First-principles data

formula, symmetry, case, functional, remark, result
RhAl5, No. 140, "zinc dopant on an aluminum site (2-fold site), 1-in-20 replacement", r2SCAN, -, a-axis lattice constant 6.348 Å; length of lattice vector c 9.731 Å; average distance from the impurity site to the 2 nearest atoms 2.478 Å; volume change per atom -0.606 %
Hf3Zr2SSe9, No. 8, "2D sheet, 1-layer slab", rVV10, -, cleaving energy 0.39 J/m2
Au2Cu2Sn, No. 107, -, r2SCAN, -, electronic DOS in a window of about ±0.4 eV centered on the Fermi energy 0.282 states/eV per atom
Mg4ZnCdO6, No. 5, -, PBEsol, -, reciprocal of the direction-averaged inverse hole effective mass 0.925 mₑ; G_VRH 90.15 GPa; VRH Young's modulus 227.6 GPa; ω_max(Γ) of the simulation cell 558.7 cm^-1; ΔE_mix vs. C2/c Mg2ZnO3 and C2/c Mg2CdO3 9.493 meV atom⁻¹; ν_H 0.262
VTlF2, -, "thin (11-20)-oriented layer, with a thickness of about 10 Å, orientation given in the ordered crystal's own axes", WC, -, total magnetic moment per atom 0.75 Bohr magnetons per atom
BaCu2Te2, No. 62, "selenium dopant on a tellurium site (site 1 of 2), 1-in-16 replacement", GAM, -, theoretical max. energy gap near E_F 0.750 eV; theoretical HOMO-LUMO gap 0.750 eV
Mg2La8In, No. 12, -, r2SCAN, -, ΔE_f -0.16 eV per atom
Ca2YAgSe4, No. 10, -, PET-OMAD-S (machine-learned potential), -, bulk modulus 58 GPa
CaCu3O4, No. 65, "yttrium dopant on a calcium site, 1-in-4 replacement", r2SCAN+D3(BJ), -, ΔE_sub -1.58 eV
L12 CrPt3, No. 221, "tantalum dopant on a chromium site, 1-in-8 replacement", r2SCAN-L, -, electronic DOS in a window of about ±0.4 eV centered on the Fermi energy 1.034 states/eV per atom; spin polarisation of the electronic states near the Fermi level 50.23 %; highest spin moment of any atom 3.097 μB
Ba3TaSn2O9, No. 123, "neutral vacancy on the barium sublattice (site 1 of 2), 30-site supercell, all Δμ = 0 relative to the elemental phases", r2SCAN, -, formation enthalpy 3.54 eV
Ca2Cu3AlGe4, No. 115, "gallium dopant on a germanium site (site 2 of 3), 25% Ga doping", PBEsol, -, electronic DOS in a window of about ±0.4 eV centered on the Fermi energy 0.295 states/eV per atom
Ga2SSeTe, No. 9, -, HSE06, -, theoretical min. direct gap 2.545 eV
ordered Cs0.2Rb0.8F, No. 12, -, optPBE-vdW, doubtful: it includes the strain energy of another functional's geometry, ΔE_f -2.87 eV per atom
gamma2-Mn5Al8, -, "tantalum dopant on a manganese site (next to 7 Al and 5 Mn), 1-in-10 replacement", HSE06, doubtful: it includes the strain energy of another functional's geometry, ΔE_sub -0.77 eV
PdNi7Ge4, No. 6, "iron dopant on a nickel site (site 2 of 7), 1-in-14 replacement", r2SCAN, -, ΔE_sub 1.05 eV
TaMo3ReS10, No. 8, -, PET-MAD-S 1.6+D3(BJ) (machine-learned potential), -, average volume per atom 17.9 Å³/atom
Ti4Pt3, No. 148, "manganese dopant on a titanium site (site 2 of 3), 1-in-16 replacement", r2SCAN, "doubtful: the cells may be in different spin or electronic states, so their differences needn't come from the stated change", electronic DOS in a window of about ±0.4 eV centered on the Fermi energy 0.781 states/eV per atom
Al4Se5S, Cm, -, LDA, -, electron band mass 0.50 mₑ
Ga2AsSb, I-42d, -, PBEsol, -, average volume per atom 25.7 Å³/atom
Mg2SiO4, P-3m1, "Bi substituting for Si, 1 in 6", HSE06, -, ΔE_sub 8.47 eV
La2Ir4GeAs3, No. 115, -, OFR2, -, electronic DOS in a window of about ±0.4 eV centered on the Fermi energy 0.551 states/eV per atom
γ′-TaCo3, -, "tin dopant on a cobalt site, 1-in-24 replacement", HSE06, -, electronic DOS in a window of about ±0.4 eV centered on the Fermi energy 0.338 states/eV per atom
Y3NiSn5, No. 189, -, SG4, -, electronic DOS in a window of about ±0.2 eV centered on the Fermi energy 0.598 states/eV per atom